Calculated properties

Task: estimate the DFT-PBEsol result for Sc3AuIn2 in P4/mmm.
Answer: formation energy per atom -0.61 eV/atom

Q: What does DFT-r2SCAN give for In2Al3Sb5 in Imm2?
A: The formation energy per atom is -0.25 eV/atom.

Task: estimate the DFT-HSE06 result for tetragonal La4YGa5 intermetallic in P4/mmm (remark: doubtful: it includes the strain energy of another functional's geometry).
Answer: formation energy per atom -0.65 eV/atom

Q: What does PET-OMAD-S (machine-learned potential) give for Au6Sn2BiSb3 in Amm2?
A: The formation energy per atom is -0.03 eV/atom.

Q: What does DFT-r2SCAN give for V4Co3Os in Im-3m?
A: The formation energy per atom is -0.23 eV/atom.

Q: What does N12 give for orthorhombic Ag3Au5Ga6 intermetallic in Amm2 (remark: doubtful: it includes the strain energy of another functional's geometry)?
A: The formation energy per atom is -0.09 eV/atom.

Q: What does DFT-PBEsol give for hexagonal Zr6MnSn2 intermetallic in P-62m?
A: The formation energy per atom is -0.42 eV/atom.

Q: What does SG4 give for orthorhombic Mg2TiCuZn2CdSi2 in Amm2?
A: The formation energy per atom is -0.18 eV/atom.

Q: What does DFT-r2SCAN give for tetragonal rubidium strontium chloride RbSrCl3 in P4/mbm?
A: The formation energy per atom is -2.57 eV/atom.

Task: estimate the PET-OMat-S (machine-learned potential) result for Pd6MnCoPt2Ni14 in Fmm2.
Answer: formation energy per atom -0.01 eV/atom

Task: estimate the TM result for Co3RhPt2Al8 in Cm (remark: doubtful: it includes the strain energy of another functional's geometry).
Answer: formation energy per atom -0.65 eV/atom

Q: What does DFT-HSE06 give for monoclinic Ti2Nb2In intermetallic in C2/m (remark: doubtful: it includes the strain energy of another functional's geometry)?
A: The formation energy per atom is -0.05 eV/atom.

Q: What does r²SCAN+SOC give for TiRh2Sn in I4/mmm (remark: doubtful: it includes the strain energy of another functional's geometry)?
A: The formation energy per atom is -0.78 eV/atom.

Task: estimate the DFT (LDA) result for trigonal TiNb2Mo6 intermetallic in P-31m (remark: doubtful: it includes the strain energy of another functional's geometry).
Answer: formation energy per atom -0.09 eV/atom

Q: What does vdW-DF3-opt1 give for VW2Si6 in I4/mmm (remark: doubtful: it includes the strain energy of another functional's geometry)?
A: The formation energy per atom is -0.36 eV/atom.

Task: estimate the DFT (LDA) result for TaNiGe in Pnma (remark: doubtful: it includes the strain energy of another functional's geometry).
Answer: formation energy per atom -0.47 eV/atom